Relaxed structures from a DFT study of these cases:
- an N vacancy with added H near the interface of Al2O3 on GaN(0001)
- an N vacancy near the interface of Al2O3 on GaN(0001)

They can include metastable forms and reference structures, such as a clean host or a free molecule. Learned potentials proposed many of the starting structures, and made any amorphous part.

A periodic cell (Al52Ga75H5N74O79), relaxed in r2SCAN:
285
Lattice="11.4785 0 0 -0.4415 11.47 0 -0.3313 -0.3754 23.6772" pbc="T T T"
N 7.891 5.494 0.019
N 0.807 10.097 0.022
N 8.765 2.465 0.111
N 2.538 4.013 0.069
N 10.975 4.79 0.117
N 4.8 6.247 0.087
N 6.992 8.562 0.13
N 3.941 9.419 0.121
N 6.568 0.198 0.217
N 0.354 1.691 0.208
N 1.715 7.073 0.199
N 10.066 7.833 0.281
N 9.176 10.893 0.289
Ga 5.175 1.491 0.672
Ga 2.172 2.211 0.717
Ga 7.374 3.741 0.67
Ga 4.328 4.472 0.714
Ga 6.589 6.753 0.73
Ga 3.551 7.598 0.659
Ga 2.557 10.643 0.714
Ga 10.496 3.017 0.779
Ga 1.245 5.259 0.779
Ga 9.599 6.005 0.8
Ga 0.366 8.36 0.804
Ga 5.705 9.85 0.785
Ga 10.987 11.337 0.813
Ga 8.325 0.742 0.856
Ga 8.711 9.085 0.884
N 3.601 7.617 2.549
N 5.19 1.446 2.663
N 2.119 2.232 2.691
N 10.522 2.982 2.732
N 7.402 3.73 2.673
N 4.309 4.487 2.68
N 1.244 5.301 2.723
N 9.632 6.012 2.75
N 6.59 6.791 2.691
N 0.383 8.316 2.74
N 5.706 9.888 2.723
N 2.539 10.642 2.682
N 8.313 0.702 2.783
N 8.755 9.088 2.807
N 10.98 11.363 2.759
Ga 4.829 6.259 3.242
Ga 3.429 0.952 3.346
Ga 5.639 3.221 3.33
Ga 1.802 7.09 3.251
Ga 3.919 9.417 3.257
Ga 6.529 0.205 3.368
Ga 0.364 1.695 3.374
Ga 8.741 2.495 3.378
Ga 2.542 4.02 3.383
Ga 10.967 4.764 3.402
Ga 7.863 5.496 3.359
Ga 10.088 7.793 3.396
Ga 6.98 8.574 3.388
Ga 0.814 10.077 3.426
Ga 9.197 10.882 3.406
Ga 3.184 7.497 5.119
N 4.724 6.298 5.238
N 6.494 0.17 5.319
N 3.384 0.939 5.31
N 0.336 1.658 5.333
N 8.716 2.463 5.334
N 5.597 3.231 5.294
N 7.801 5.514 5.313
N 10.038 7.782 5.344
N 6.952 8.585 5.334
N 3.845 9.342 5.254
N 2.457 4.084 5.35
N 10.905 4.734 5.353
N 0.777 9.97 5.377
N 9.179 10.868 5.354
Ga 5.157 1.442 5.945
Ga 4.262 4.528 5.917
Ga 6.476 6.806 5.937
Ga 5.599 9.841 5.947
Ga 8.273 0.668 5.964
Ga 2.071 2.246 5.98
Ga 10.496 2.945 5.987
Ga 7.372 3.732 5.951
Ga 9.566 6.005 5.973
Ga 8.738 9.078 5.976
Ga 2.519 10.595 5.966
Ga -0.519 11.323 6.002
Ga 1.111 5.456 6.095
Ga 0.36 8.092 6.085
H 3.329 7.635 7.127
N 8.271 0.657 7.918
N 5.151 1.446 7.895
N 2.075 2.203 7.943
N 7.387 3.733 7.904
N 4.284 4.516 7.871
N 9.576 6.013 7.933
N 6.502 6.811 7.889
N 8.733 9.081 7.931
N 5.597 9.872 7.903
N 2.512 10.621 7.926
N -0.09 -0.105 7.96
N 10.491 2.94 7.952
N 0.303 8.315 8.042
N 1.177 5.238 8.079
N 3.378 7.575 8.137
Ga 8.71 2.441 8.544
Ga 5.607 3.23 8.503
Ga 4.768 6.267 8.533
Ga 6.947 8.613 8.521
Ga 6.49 0.199 8.552
Ga 3.397 0.932 8.582
Ga 0.327 1.664 8.635
Ga 2.548 3.971 8.572
Ga 10.857 4.729 8.62
Ga 7.811 5.522 8.561
Ga 10.017 7.78 8.623
Ga 3.849 9.417 8.608
Ga 0.768 10.083 8.642
Ga 9.175 10.87 8.583
Ga 1.581 7.034 8.693
N 5.609 3.254 10.432
N 4.761 6.317 10.447
N 6.464 0.246 10.502
N 3.378 0.923 10.543
N 8.716 2.446 10.485
N 2.588 3.967 10.537
N 7.788 5.531 10.528
N 6.964 8.663 10.456
N 3.836 9.384 10.531
N 9.197 10.882 10.533
N 0.326 1.633 10.637
N 10.841 4.736 10.593
N 1.67 7.024 10.649
N 10.039 7.746 10.576
N 0.787 10.022 10.609
Ga 1.199 5.197 11.032
Ga 7.37 3.714 11.053
Ga 4.359 4.549 11.097
Ga 6.493 6.867 11.093
Ga 3.47 7.588 11.127
Ga 8.748 9.11 11.111
Ga 5.623 9.926 11.085
Ga 8.257 0.664 11.181
Ga 5.126 1.521 11.171
Ga 2.105 2.207 11.222
Ga 10.449 2.917 11.158
Ga 2.516 10.622 11.237
Ga 9.505 6.013 11.301
Ga 0.307 8.244 11.294
Ga -0.533 11.272 11.311
H 8.28 0.602 12.714
O 4.781 1.948 12.946
O 7.304 3.374 12.881
O 4.769 4.787 12.932
O 1.091 5.019 12.863
O 6.577 7.392 12.852
O 3.878 7.513 12.92
O 9.057 8.975 12.941
O 5.341 10 12.901
O 1.817 2.443 13.064
O 10.376 2.995 13.096
O -0.263 10.714 13.107
O 2.551 10.851 13.117
O 9.013 6.134 13.156
O 0.204 7.862 13.2
Al 8.133 7.679 13.683
Al 5.593 3.316 13.752
Al 0.489 3.583 13.804
Al 5.292 8.383 13.828
Al 8.71 2.909 13.895
Al 4.019 6.066 13.942
Al 4.165 10.892 13.95
Al 0.825 6.378 13.953
Al 10.557 9.211 14.088
Al 1.119 11.164 14.314
Al 2.826 2.419 14.547
O 8.632 1.335 14.753
O -0.308 5.241 14.838
O 2.414 6.205 14.778
Al 9.327 5.741 14.931
O 6.955 8.624 14.874
O 5.513 0.483 15.019
O 4.105 3.617 15.005
O 4.243 9.422 14.987
O 5.075 6.856 15.085
O 9.635 7.633 15.117
O 0.392 0.809 15.161
O 3.017 0.769 15.247
O 6.635 2.988 15.237
O 8.965 4.018 15.196
O 0.709 9.656 15.247
O 9.431 10.25 15.233
Al 10.124 0.508 15.369
O 1.341 3.165 15.376
Al 7.006 1.181 15.597
O 7.521 5.946 15.667
Al 7.95 9.646 15.961
Al 6.495 7.319 16.146
Al 7.455 4.225 16.303
Al 4.481 0.854 16.508
Al 2.41 6.499 16.526
Al 0.606 1.971 16.635
Al -0.17 5.054 16.636
O 7.24 11.104 16.564
Al 4.35 3.979 16.734
Al 4.061 9.163 16.676
O 10.308 1.426 16.851
O 0.743 6.47 16.936
O 2.571 8.226 16.862
Al 0.977 9.141 16.9
O 9.723 5.832 16.965
Al 9.619 7.619 17.032
O 7.965 8.277 17.101
O 6.135 1.451 17.215
O 3.809 2.387 17.286
O 5.924 4.537 17.386
O 3.245 5.237 17.429
O 5.319 8.06 17.363
O 10.774 8.91 17.441
O -0.046 3.541 17.511
O 3.969 10.763 17.462
O 8.501 3.823 17.781
Al 9.566 2.467 18.033
Al 7.145 0.388 18.085
O 1.487 1.395 18.106
O 1.563 9.878 18.482
Al 9.069 5.366 18.695
O 8.49 1.203 18.772
Al 3.32 2.342 18.98
O 9.706 7.233 19.006
Al 5.079 7.691 19.08
Al 10.271 9.309 19.124
Al 1.53 0.001 19.21
Al 5.908 4.643 19.22
O 5.906 10.807 19.249
O 2.136 3.685 19.333
O 8.683 10.136 19.339
O -0.627 11.023 19.325
Al 0.313 3.467 19.383
O 10.718 4.966 19.444
Al 2.927 5.33 19.367
O 3.755 8.831 19.438
Al 4.091 10.68 19.353
O 10.565 2.199 19.512
O 4.657 6.022 19.455
O 1.686 6.657 19.463
O 3.387 0.626 19.586
Al 1.946 8.461 19.644
Al 9.863 0.506 19.68
O 4.823 3.269 19.669
O 7.554 5.224 19.702
Al -0.183 6.673 19.807
O 6.521 8.106 19.927
Al 7.118 9.705 19.859
O 0.122 8.51 20.077
O 1.585 -0.257 21.141
O 6.751 2.072 21.341
O 0.548 3.624 21.305
O 3.05 5.136 21.285
O 3.992 10.665 21.3
O 9.337 0.631 21.417
O 3.416 2.299 21.542
O 5.839 4.756 21.49
O 2.052 8.678 21.457
Al 5.262 2.93 21.553
O 8.981 3.855 21.57
Al 7.63 5.132 21.641
O 10.8 6.32 21.551
O 7.252 9.773 21.629
Al 3.168 0.479 21.678
O 8.038 6.924 21.716
O 4.85 7.658 21.716
O 10.031 9.268 21.731
Al 0.483 9.609 21.755
Al 8.367 2.133 21.898
Al 2.244 3.649 21.861
Al 10.622 4.52 21.912
Al 4.511 5.896 21.903
Al 6.655 8.079 21.874
Al 3.69 9.038 21.952
Al 9.644 7.529 22.133
Al 8.776 10.483 22.148
H 6.276 -0.183 22.873
H 0.003 1.289 22.864
H 1.33 6.706 22.856
N 3.104 0.534 23.649
N 5.282 2.865 23.636

A periodic cell (Al52Ga75H5N74O79), relaxed in r2SCAN:
285
Lattice="11.4785 0 0 -0.4415 11.47 0 -0.3313 -0.3754 23.6772" pbc="T T T"
N 7.875 5.521 0.034
N 0.805 10.116 0.032
N 8.751 2.485 0.105
N 2.521 4.054 0.106
N 10.979 4.822 0.149
N 4.766 6.286 0.147
N 6.983 8.577 0.142
N 6.551 0.209 0.216
N 0.348 1.725 0.178
N 1.701 7.098 0.25
N 3.927 9.41 0.158
N 10.068 7.855 0.296
N 9.161 10.911 0.273
Ga 5.169 1.517 0.666
Ga 2.163 2.237 0.712
Ga 7.362 3.763 0.67
Ga 2.565 10.666 0.715
Ga 8.312 0.759 0.842
Ga 10.483 3.039 0.768
Ga 4.317 4.501 0.755
Ga 9.585 6.028 0.811
Ga 6.568 6.775 0.761
Ga 3.509 7.614 0.774
Ga 0.366 8.384 0.842
Ga 5.692 9.861 0.804
Ga 10.971 11.375 0.77
Ga 1.238 5.306 0.862
Ga 8.704 9.104 0.884
N 5.195 1.477 2.656
N 2.109 2.263 2.686
N 10.503 3.004 2.713
N 7.394 3.75 2.67
N 4.297 4.524 2.719
N 6.549 6.811 2.72
N 3.511 7.63 2.688
N 5.689 9.893 2.739
N 2.567 10.679 2.674
N 10.953 11.425 2.71
N 8.301 0.715 2.768
N 1.238 5.38 2.828
N 9.618 6.037 2.758
N 0.389 8.378 2.787
N 8.754 9.106 2.809
Ga 3.438 0.992 3.331
Ga 5.634 3.25 3.333
Ga 4.776 6.308 3.336
Ga 3.907 9.417 3.333
Ga 0.815 10.182 3.321
Ga 6.52 0.218 3.358
Ga 0.349 1.738 3.357
Ga 8.726 2.506 3.367
Ga 2.53 4.046 3.396
Ga 10.943 4.773 3.407
Ga 7.842 5.517 3.354
Ga 10.095 7.816 3.393
Ga 6.979 8.59 3.396
Ga 9.191 10.905 3.387
Ga 1.791 7.192 3.514
N 6.503 0.192 5.307
N 3.419 0.997 5.291
N 0.327 1.717 5.317
N 8.68 2.438 5.323
N 5.598 3.25 5.294
N 10.815 4.639 5.338
N 7.783 5.505 5.306
N 4.713 6.317 5.29
N 10.087 7.749 5.34
N 6.992 8.588 5.341
N 3.899 9.425 5.284
N 0.831 10.33 5.258
N 9.186 10.872 5.34
N 2.465 4.049 5.363
H 0.571 9.403 5.574
Ga 3.311 7.62 5.777
Ga 5.181 1.468 5.945
Ga 4.265 4.531 5.935
Ga 6.488 6.809 5.941
Ga 5.655 9.872 5.948
Ga 11.352 -0.025 6.002
Ga 8.263 0.656 5.961
Ga 2.079 2.228 5.986
Ga 10.434 2.904 5.995
Ga 7.364 3.724 5.953
Ga 9.533 5.952 5.965
Ga 8.792 9.067 5.974
Ga 2.604 10.69 5.959
Ga 1.052 5.181 6.133
Ga 0.379 7.442 6.138
N 3.359 7.532 7.799
N 8.271 0.631 7.914
N 5.159 1.429 7.893
N 2.081 2.155 7.944
N 7.394 3.712 7.905
N 4.288 4.484 7.878
N 9.58 5.977 7.925
N 6.512 6.794 7.885
N 0.351 8.238 7.939
N 8.761 9.056 7.921
N 5.614 9.852 7.894
N 2.523 10.603 7.896
N -0.53 11.342 7.943
N 10.483 2.899 7.959
N 1.186 5.137 8.122
Ga 4.725 6.289 8.45
Ga 5.615 3.214 8.508
Ga 6.964 8.593 8.504
Ga 3.835 9.31 8.493
Ga 6.487 0.173 8.553
Ga 3.411 0.896 8.584
Ga 0.334 1.636 8.645
Ga 8.704 2.41 8.555
Ga 2.574 3.908 8.599
Ga 10.85 4.687 8.638
Ga 7.806 5.504 8.562
Ga 1.673 6.976 8.618
Ga 10.047 7.748 8.592
Ga 0.78 10.031 8.566
Ga 9.178 10.848 8.577
N 5.618 3.23 10.434
N 4.754 6.303 10.385
N 6.973 8.645 10.436
N 3.833 9.336 10.445
N 6.465 0.225 10.498
N 3.388 0.89 10.537
N 8.719 2.416 10.494
N 7.788 5.512 10.525
N 10.053 7.721 10.542
N 0.787 9.982 10.546
N 9.201 10.859 10.52
N 0.334 1.605 10.637
N 2.605 3.928 10.552
N 10.839 4.706 10.603
N 1.687 6.988 10.588
Ga 1.208 5.167 11.009
Ga 5.606 9.896 11.044
Ga 7.377 3.694 11.053
Ga 4.372 4.541 11.075
Ga 6.484 6.853 11.06
Ga 3.474 7.561 11.091
Ga 8.756 9.084 11.087
Ga 8.257 0.631 11.185
Ga 5.13 1.499 11.171
Ga 2.116 2.17 11.226
Ga 10.453 2.885 11.167
Ga 0.325 8.207 11.249
Ga 2.523 10.574 11.188
Ga 9.508 5.995 11.292
Ga -0.521 11.234 11.283
H 8.279 0.553 12.717
O 1.103 5.002 12.847
O 6.56 7.383 12.824
O 4.772 1.936 12.946
O 7.311 3.356 12.878
O 4.783 4.782 12.912
O 3.868 7.497 12.89
O 9.06 8.947 12.916
O 5.302 9.989 12.86
O 1.819 2.418 13.059
O 10.386 2.979 13.101
O 9.009 6.123 13.144
O -0.258 10.684 13.079
O 2.541 10.825 13.074
O 0.214 7.836 13.159
Al 5.6 3.307 13.743
Al 8.116 7.665 13.657
Al 0.504 3.569 13.8
Al 5.275 8.384 13.801
Al 8.718 2.905 13.897
Al 4.022 6.058 13.922
Al 0.834 6.363 13.933
Al 4.147 10.903 13.934
Al 10.557 9.183 14.065
Al 1.12 11.131 14.284
Al 2.847 2.394 14.526
O 8.648 1.33 14.749
O -0.297 5.232 14.831
O 2.42 6.197 14.764
O 6.953 8.622 14.847
Al 9.334 5.742 14.921
O 5.539 0.467 15.005
O 4.113 3.608 14.988
O 4.237 9.426 14.969
O 5.071 6.86 15.064
O 9.651 7.629 15.101
O 3.055 0.734 15.207
O 0.414 0.781 15.159
O 6.645 2.982 15.229
O 8.971 4.02 15.192
O 0.709 9.625 15.224
O 9.434 10.242 15.205
Al 10.14 0.498 15.361
O 1.362 3.142 15.368
Al 7.022 1.175 15.588
O 7.521 5.947 15.649
Al 7.952 9.643 15.934
Al 6.492 7.322 16.124
Al 7.458 4.226 16.294
Al 4.503 0.845 16.495
Al 2.414 6.498 16.511
Al 0.621 1.968 16.627
Al -0.17 5.065 16.634
O 7.256 11.098 16.558
Al 4.347 3.975 16.719
Al 4.063 9.167 16.66
O 10.327 1.427 16.839
O 0.744 6.485 16.919
O 2.578 8.225 16.85
Al 0.977 9.126 16.887
O 9.722 5.838 16.958
Al 9.622 7.625 17.02
O 7.966 8.278 17.076
O 6.147 1.445 17.204
O 3.816 2.378 17.269
O 5.323 8.067 17.347
O 5.923 4.535 17.37
O 3.239 5.228 17.412
O 10.771 8.919 17.432
O -0.044 3.545 17.503
O 3.974 10.763 17.459
O 8.505 3.829 17.776
Al 9.583 2.478 18.016
Al 7.157 0.384 18.077
O 1.511 1.4 18.103
O 1.56 9.877 18.472
Al 9.062 5.375 18.694
O 8.501 1.211 18.753
Al 3.294 2.342 18.955
O 9.701 7.244 18.999
Al 5.074 7.697 19.065
Al 10.269 9.317 19.116
Al 1.531 -0.002 19.206
Al 5.895 4.655 19.201
O 5.909 10.815 19.248
O 2.126 3.697 19.327
O 8.681 10.14 19.346
O -0.629 11.035 19.312
Al 0.307 3.49 19.391
O 10.716 4.983 19.434
Al 2.929 5.335 19.37
O 4.65 6.031 19.424
O 3.752 8.836 19.43
Al 4.093 10.681 19.356
O 10.572 2.211 19.508
O 1.683 6.662 19.46
O 3.394 0.634 19.598
Al 1.946 8.466 19.646
Al 9.863 0.52 19.675
O 4.801 3.292 19.665
O 7.541 5.225 19.704
Al -0.189 6.684 19.809
O 6.509 8.108 19.928
Al 7.114 9.704 19.858
O 0.119 8.521 20.075
O 1.583 -0.254 21.136
O 6.739 2.121 21.34
O 0.543 3.651 21.317
O 3.048 5.154 21.299
O 3.983 10.66 21.314
O 9.322 0.648 21.408
O 5.816 4.793 21.518
O 2.046 8.678 21.464
O 3.399 2.322 21.559
Al 5.24 2.967 21.552
O 8.983 3.883 21.588
Al 7.616 5.151 21.647
O 10.797 6.337 21.556
O 7.242 9.778 21.627
Al 3.165 0.494 21.671
O 8.037 6.941 21.723
O 4.841 7.666 21.733
O 10.031 9.282 21.736
Al 0.481 9.615 21.76
Al 8.356 2.158 21.894
Al 2.234 3.677 21.893
Al 10.625 4.546 21.944
Al 6.644 8.087 21.882
Al 4.488 5.918 21.964
Al 3.678 9.035 21.984
Al 9.644 7.545 22.145
Al 8.765 10.496 22.134
H 0.006 1.341 22.834
H 6.254 -0.188 22.872
H 1.34 6.723 22.907
N 3.097 0.557 23.645
N 5.264 2.899 23.646

A periodic cell (Al52Ga75H5N74O79), relaxed in r2SCAN:
285
Lattice="11.4785 0 0 -0.4415 11.47 0 -0.3313 -0.3754 23.6772" pbc="T T T"
N 7.898 5.482 0.033
N 8.777 2.447 0.112
N 2.552 3.988 0.083
N 10.993 4.775 0.142
N 4.794 6.243 0.129
N 6.996 8.544 0.141
N 0.817 10.051 0.06
N 6.574 0.164 0.225
N 0.356 1.661 0.195
N 3.94 9.363 0.166
N 1.721 7.044 0.251
N 10.088 7.819 0.317
N 9.183 10.878 0.288
Ga 5.186 1.464 0.665
Ga 2.182 2.164 0.681
Ga 7.388 3.723 0.668
Ga 4.355 4.452 0.716
Ga 2.568 10.602 0.743
Ga 10.509 2.996 0.781
Ga 1.265 5.238 0.822
Ga 9.607 5.99 0.817
Ga 6.591 6.738 0.753
Ga 3.531 7.559 0.768
Ga 5.701 9.819 0.813
Ga 10.994 11.307 0.816
Ga 8.331 0.724 0.855
Ga 0.391 8.316 0.892
Ga 8.713 9.072 0.888
N 2.135 2.151 2.646
N 5.203 1.418 2.657
N 10.543 2.967 2.736
N 7.428 3.711 2.668
N 4.361 4.463 2.672
N 6.582 6.774 2.709
N 3.542 7.553 2.679
N 5.681 9.853 2.748
N 2.548 10.584 2.708
N 8.315 0.69 2.782
N 1.293 5.249 2.776
N 9.645 5.999 2.764
N 0.425 8.245 2.85
N 8.747 9.084 2.805
N 10.982 11.336 2.762
Ga 3.451 0.891 3.334
Ga 5.675 3.187 3.318
Ga 2.609 3.92 3.271
Ga 4.82 6.245 3.318
Ga 3.902 9.339 3.344
Ga 6.533 0.173 3.366
Ga 0.379 1.67 3.36
Ga 8.762 2.48 3.378
Ga 10.993 4.754 3.401
Ga 7.869 5.482 3.354
Ga 10.075 7.792 3.411
Ga 6.975 8.558 3.395
Ga 0.813 10.052 3.437
Ga 9.194 10.872 3.407
Ga 1.859 7 3.518
N 2.69 3.791 5.223
N 6.517 0.163 5.317
N 3.425 0.857 5.298
N 0.351 1.672 5.323
N 8.767 2.478 5.336
N 5.665 3.178 5.281
N 7.813 5.496 5.306
N 4.797 6.24 5.272
N 9.9 7.846 5.341
N 6.909 8.587 5.336
N 3.838 9.313 5.297
N 10.941 4.79 5.353
N 0.745 10.02 5.39
N 9.164 10.892 5.356
H 1.94 4.415 5.504
Ga 3.34 7.463 5.763
Ga 5.179 1.414 5.943
Ga 4.377 4.475 5.912
Ga 6.513 6.796 5.947
Ga 8.28 0.695 5.969
Ga 2.113 2.094 5.984
Ga 10.542 2.986 5.992
Ga 7.41 3.718 5.954
Ga 9.522 6.049 5.97
Ga 8.652 9.13 5.988
Ga 5.587 9.853 5.953
Ga 2.517 10.558 5.983
Ga 10.927 11.365 6.01
Ga 0.159 8.295 6.13
Ga 0.768 5.998 6.184
N 4.287 4.514 7.847
N 3.341 7.568 7.798
N 8.261 0.683 7.924
N 5.148 1.456 7.89
N 2.073 2.208 7.93
N 7.386 3.747 7.905
N 9.56 6.045 7.931
N 6.497 6.825 7.892
N 8.707 9.116 7.941
N 5.584 9.887 7.902
N 2.492 10.64 7.931
N 11.363 -0.063 7.964
N 10.496 2.978 7.951
N 1.174 5.317 7.994
N 0.259 8.401 8.09
Ga 4.704 6.322 8.446
Ga 8.712 2.463 8.547
Ga 5.605 3.238 8.504
Ga 2.531 4.007 8.501
Ga 6.927 8.628 8.524
Ga 3.813 9.349 8.505
Ga 6.478 0.207 8.557
Ga 3.404 0.937 8.587
Ga 0.319 1.694 8.637
Ga 10.857 4.77 8.605
Ga 7.794 5.538 8.566
Ga 1.629 7.126 8.629
Ga 9.989 7.815 8.643
Ga 9.158 10.896 8.599
Ga 0.749 10.146 8.671
N 5.6 3.266 10.431
N 4.737 6.342 10.381
N 6.451 0.264 10.507
N 3.373 0.94 10.541
N 8.713 2.467 10.486
N 2.567 3.995 10.475
N 7.776 5.547 10.528
N 6.95 8.681 10.454
N 3.816 9.38 10.459
N 9.185 10.903 10.548
N 0.316 1.655 10.631
N 10.84 4.764 10.572
N 1.666 7.059 10.596
N 10.019 7.768 10.586
N 0.773 10.056 10.624
Ga 1.197 5.234 11.002
Ga 7.362 3.731 11.053
Ga 4.343 4.577 11.05
Ga 6.468 6.883 11.066
Ga 3.462 7.604 11.1
Ga 8.727 9.131 11.123
Ga 5.59 9.935 11.055
Ga 8.242 0.686 11.186
Ga 5.113 1.539 11.179
Ga 2.097 2.235 11.189
Ga 10.448 2.945 11.153
Ga 2.518 10.626 11.216
Ga -0.103 -0.173 11.329
Ga 9.495 6.031 11.297
Ga 0.3 8.266 11.274
H 8.257 0.635 12.72
O 1.095 5.04 12.835
O 6.564 7.394 12.834
O 7.303 3.381 12.878
O 4.758 4.795 12.895
O 3.87 7.517 12.895
O 9.045 8.979 12.948
O 5.306 10.004 12.874
O 4.75 1.968 12.959
O 1.83 2.466 13.03
O 10.387 3.012 13.088
O -0.277 10.722 13.119
O 2.545 10.84 13.098
O 9.012 6.136 13.153
O 0.203 7.866 13.179
Al 5.598 3.333 13.745
Al 8.12 7.674 13.672
Al 0.513 3.596 13.792
Al 5.282 8.392 13.81
Al 8.718 2.913 13.891
Al 4.019 6.07 13.919
Al 0.83 6.388 13.94
Al 4.15 10.904 13.952
Al 10.552 9.204 14.09
Al 1.125 11.141 14.311
Al 2.87 2.407 14.491
O 8.658 1.338 14.754
O -0.29 5.24 14.833
O 2.42 6.206 14.763
Al 9.338 5.745 14.928
O 6.955 8.624 14.863
O 5.543 0.476 15.007
O 4.124 3.629 14.992
O 4.246 9.428 14.982
O 5.074 6.859 15.065
O 9.647 7.633 15.115
O 0.426 0.792 15.18
O 3.062 0.753 15.209
O 6.65 2.985 15.227
O 8.973 4.025 15.19
O 0.715 9.632 15.241
O 9.443 10.252 15.239
O 1.379 3.148 15.347
Al 10.152 0.509 15.372
Al 7.029 1.179 15.591
O 7.525 5.947 15.66
Al 7.957 9.642 15.951
Al 6.494 7.319 16.132
Al 7.463 4.224 16.297
Al 4.507 0.849 16.498
Al 2.425 6.499 16.511
Al 0.642 1.984 16.631
Al -0.152 5.074 16.637
O 7.252 11.098 16.561
Al 4.351 3.975 16.726
Al 4.074 9.163 16.672
O 10.336 1.453 16.841
O 0.75 6.508 16.909
O 2.593 8.221 16.852
Al 0.983 9.103 16.895
O 9.732 5.831 16.962
Al 9.622 7.618 17.033
O 7.969 8.276 17.093
O 6.155 1.448 17.21
O 3.823 2.377 17.275
O 5.929 4.528 17.38
O 3.239 5.226 17.419
O 5.329 8.055 17.357
O 10.775 8.907 17.443
O 0.014 3.562 17.504
O 3.986 10.762 17.462
O 8.513 3.821 17.776
Al 9.564 2.458 18.031
Al 7.152 0.374 18.081
O 1.521 1.393 18.115
O 1.568 9.856 18.479
Al 9.076 5.363 18.699
O 8.504 1.185 18.764
Al 3.311 2.32 18.965
O 9.71 7.225 19.008
Al 5.088 7.676 19.074
Al 10.286 9.305 19.127
Al 1.545 -0.02 19.21
Al 5.911 4.63 19.213
O 2.149 3.676 19.345
O 5.919 10.793 19.251
O -0.614 11.023 19.316
Al 0.324 3.471 19.382
O 10.725 4.963 19.442
Al 2.937 5.321 19.373
O 4.663 6.008 19.438
O 3.761 8.813 19.428
O 8.698 10.124 19.359
Al 4.104 10.656 19.36
O 10.574 2.2 19.501
O 1.688 6.643 19.462
O 3.401 0.604 19.6
Al 9.876 0.501 19.681
O 4.827 3.256 19.67
O 7.558 5.207 19.709
Al 1.955 8.446 19.653
Al -0.181 6.665 19.82
O 6.526 8.09 19.932
Al 7.129 9.688 19.864
O 0.129 8.5 20.086
O 1.595 -0.292 21.149
O 6.768 2.075 21.334
O 0.557 3.618 21.311
O 3.062 5.127 21.298
O 4 10.624 21.314
O 9.351 0.622 21.417
Al 5.269 2.919 21.549
O 5.838 4.754 21.512
O 2.061 8.644 21.473
O 3.423 2.277 21.556
O 8.997 3.85 21.585
Al 7.636 5.123 21.649
O 10.812 6.308 21.567
O 7.262 9.757 21.635
Al 3.181 0.449 21.677
O 8.056 6.915 21.732
O 4.858 7.639 21.729
O 10.049 9.253 21.753
Al 0.497 9.577 21.781
Al 8.38 2.125 21.901
Al 2.255 3.635 21.869
Al 10.638 4.511 21.936
Al 4.51 5.886 21.946
Al 6.663 8.063 21.884
Al 3.692 9.002 21.994
Al 8.787 10.47 22.147
Al 9.664 7.516 22.166
H 6.285 -0.235 22.881
H -0.018 1.256 22.852
H 1.347 6.696 22.909
N 3.119 0.487 23.646
N 5.298 2.841 23.632
